Task: estimate the hybrid DFT (HSE06) result for Ru2AgCu5 (P4/mmm) (remark: doubtful: it includes the strain energy of another functional's geometry).
Answer: formation enthalpy 0.30 eV/atom

Task: estimate the PET-OMat-S (machine-learned potential) result for Cd3HgSTe3 (Pm).
Answer: formation enthalpy -0.39 eV/atom